Compound  Symmetry  System  Theory  Remark  Ionization energy [eV]  observed
wurtzite ZnTe  -  (10-10) surface plane, 7.4 Å film  HSE06@PBE  -  5.7  ZnTe (F-43m): ionisation energy 5.79 eV
alpha-SnS  -  (010) surface plane, 10.1 Å film  PBE  -  5.1  SnS (Pnma): ionisation energy 4.71 eV (single crystal, 300 K, XPS)
ordered W<sub>0.5</sub>Mo<sub>0.5</sub>S<sub>1.5</sub>Te<sub>0.5</sub>  Pm, no. 6  2D form, 2 layers  PBE0@PBE  doubtful  6.4  -
ordered In<sub>0.5</sub>Ga<sub>0.5</sub>Se<sub>0.5</sub>Te<sub>0.5</sub>  R3m, no. 160  2D form, 1 layer  PBE+D3  doubtful  4.9  -
InN  -  slab cut parallel to the (110) plane, about 11 Å thick  PBEsol  -  5.3  -
SnGe<sub>2</sub>C<sub>3</sub>  Imm2, no. 44  (010) surface plane, 15.0 Å film, hydrogen-capped  PBE  -  4.2  -
ZnSe  -  (110) surface plane, 14.2 Å film  PBEsol+D3(BJ)  -  5.7  ionisation energy 6.82 eV ((110) face, photothreshold)
antifluorite Na<sub>2</sub>Se  -  (110) surface plane, 4.8 Å film  HSE06@PBE  -  5.0  -